Computed values

With r2SCAN, for the best-conducting or the mean polarisation, we obtain for Mg3Au2In [P-3m1] an energy of the lowest plasmon for the best-conducting or the mean polarisation of 11.70 eV.

With r2SCAN, we obtain for ScCrOTe2 [P-1, #2] a shear modulus of 15 GPa and a Young's modulus of 38 GPa.

Calculations on LaVN3 [P1] (temperature: 900, carriers: electrons, doping: 19) with r2SCAN's bands with HSE06's correction to the gap (with spin-orbit coupling) yield a computed band gap with spin-orbit coupling of 1.61 eV.

Calculations on thiospinel MgCr2S4 with r2SCAN yield a formation energy of -1.26 eV per atom.

With r2SCAN, we obtain for Sr2Zn2Al [Immm, #71] a density of 4.18 g/cm³, an energy above competing phases of -6 meV/atom, a cohesive energy of 2.28 eV/atom and a states at Fermi level of 0.59 per eV per atom.

Calculations on RuGa2 [Fddd, #70] with r2SCAN+rVV10 yield a lattice thermal conductivity in its best direction at 300 K by the Boltzmann equation in r2SCAN of 11.33 W/(m K).

Calculations on Sc7Au2Te2 [Imm2, #44] with r2SCAN yield a volume of 23.1 Å³ per atom.

With r2SCAN, we obtain for B2 SmRh a phonon-limited resistivity at 300 K along the best direction in r2SCAN of 14.73 μΩ cm.

Calculations on Sc2SnTe [R-3m, #166] with r2SCAN yield a net magnetic moment of 0.00 μB per atom.

Calculations on MnSb3 [Im-3] with r2SCAN yield a formation energy of -0.06 eV per atom.

With AMSET (r2SCAN's bands fitted to HSE06's, with spin-orbit coupling), we obtain for ZrSe2 [P-3m1, #164] a mobility of electrons at 300 K by AMSET of 47 cm²/(V s), a peak power factor with electrons at 300 K by AMSET of 35.6 μW/(cm K²), a Seebeck coefficient with 10¹⁹ electrons per cm³ at 300 K by AMSET of -312 μV/K, a peak figure of merit with electrons at 300 K for an assumed lattice of 0.60, a mobility of electrons at 300 K by AMSET along the second-best axis of 60 cm²/(V s) and a rate at which polar phonons scatter electrons in the pure crystal at 300 K of 76.9 per ps.

With HSE06 with spin-orbit coupling where it matters, at 300 K, we obtain for InAlSb2 [P-4m2, #115] a density-of-states mass of the electrons in HSE06 of 0.13 mₑ.

Calculations on Na2WO4 [Fd-3m, #227] with HSE06 yield a computed least direct gap of 6.71 eV, a computed band gap with spin-orbit coupling of 6.70 eV, a density of 5.10 g/cm³ and an energy above competing phases of -80 meV/atom.

Calculations on Hf2Sn [Pnma] with r2SCAN+rVV10 yield a density of 12.39 g/cm³, an energy above competing phases of 24 meV/atom, a cohesive energy of 6.01 eV/atom and a states at Fermi level of 0.63 per eV per atom.

With r2SCAN, we obtain for Ag3Al4 [C2/m, #12] a net magnetic moment of 0.00 μB per atom.

With r2SCAN, we obtain for MgPtSn2 [Cmcm, #63] a computed band gap of 0.00 eV.